Calculated properties

When the nearest metal to an H on metal at an O vacancy holding one H (charge +1) in amorphous In-Ga-Zn-O (In:Ga:Zn = 1:1:4) is calculated with r2SCAN (remark: such values missed their lab check; a learned potential made the glass; some sites include a lasting rearrangement of the glass), the average magnitude of C_Q(⁶⁷Zn) over 6 such Zn sites is 18.8 MHz, the smallest magnitude of C_Q = e²qQ/h for ⁶⁷Zn among 6 sites where the species is Zn is 5.8 MHz, the largest absolute ⁶⁷Zn quadrupole coupling constant C_Q among 6 sites occupied by Zn is 35.2 MHz, the site-to-site variation in the absolute ⁶⁷Zn quadrupole coupling constant C_Q (1σ, 6 zinc sites) is 9.9 MHz, the magnitude of the ⁷¹Ga quadrupole coupling constant C_Q, averaged over 5 sites where the metal is Ga is 20.8 MHz and the ⁷¹Ga nuclear quadrupole coupling constant C_Q (smallest absolute value, 5 sites with Ga in that position) is 10.0 MHz.
When the reaction Ru(cymene)(tmm)(g) + 4 CH3CH(CH3)OH(g) → Ru(s) + 4 CH3C(CH3)O(g) + 7 C2H4(g) (cymene: p-cymene, tmm: trimethylenemethane) is calculated with CCSD(T) with measured sublimation enthalpies, the Δ_rH(298 K) is 4.60 eV.
When Pca2₁ ZrO2 with Ge on 6.25% of cation sites, the dopants filling neighbouring cation planes one after another along b (no applied stress, Zr30Ge2O64 model cell, single-domain crystal, axis convention: 1 the longest axis, 3 parallel to P on the fluorite-referenced branch) is calculated with r2SCAN+rVV10 (remark: not checked against measurements), the 33 component of the piezoelectric strain tensor d is -4.2 pm/V, the 31 component of the piezoelectric strain tensor d is -2.4 pm/V, the 32 component of the piezoelectric strain tensor d is -5.5 pm/V, the 15 component of the piezoelectric strain tensor d is -7.5 pm/V, the 24 component of the piezoelectric strain tensor d is 11.2 pm/V and the thin-film piezoelectric coefficient d33,f along c, substrate-clamped is -6.50 pm/V.
When O at the N position (O_N) in w-aluminum nitride (charge 0, spin 1/2, about Cs symmetry, nucleus: Al with 4 N at 1.87 to 1.91 Å, 3.11 Å from the atom with the most spin, mean of 2 alike) is calculated with DD-PBE0 on HSE06 geometries (remark: this charge is never the stable one), the ²⁷Al nuclear quadrupole coupling constant (NQCC) is 1.99 MHz and the site spin magnetisation (Voronoi-cell integration) is 0.011 electrons.
We ran ωB97X-D3(BJ) on an intermediate of the gas-phase ligand exchange Rh(C2H4)2(acac) + AlH3 → RhH(C2H4)2 + AlH2(acac) (singlet, with both the old and the new bonds; acac: acetylacetonate) and found that its Al–O separation for the bond created by the reaction is 1.75 Å and its Mayer bond order of the new Al–O bond made by the reaction is 0.89.
We ran PBEsol + dilute-defect thermodynamics with r2SCAN vibrations on Ni vacancy in Ni5Al3 (Cmmm) (site of multiplicity 4 and symmetry ..2/m, with the a axis shorter than b) (remark: the same calculation in r2SCAN missed its lab check on diffusion in compounds) and found that its log₁₀ of the thermal-equilibrium defect concentration per lattice site at 400 °C at exact stoichiometry is -8.9, its log₁₀ of the thermal-equilibrium defect concentration per lattice site at 400 °C for an 0.2 at.% Al excess is -8.4 and its log₁₀ of the thermal-equilibrium defect concentration per lattice site at 400 °C for an 0.2 at.% Ni excess is -9.4.
We ran r2SCAN+rVV10 on the etch step *CoI + *I → CoI2(g) (the Co is an adatom, and takes I from the terrace) on Co(0001) + 1.2 I nm⁻² (terrace) (0.84 nm² slab cell) (remark: not checked against measurements; the open-shell product is less sure) and found that its ΔE to the separated products is 4.07 eV, its E_des(product) is 4.05 eV and its ΔE_des of the volatile product from its most stable adsorbed configuration located is 4.14 eV.
We ran r2SCAN+rVV10//rev-vdW-DF2 on COH adsorbed on Si-terminated C54-TiSi2(111) (remark: the same calculation in rev-vdW-DF2 missed its lab check) and found that its formation energy relative to CH4(g), H2O(g) and H2(g) is 2.52 eV.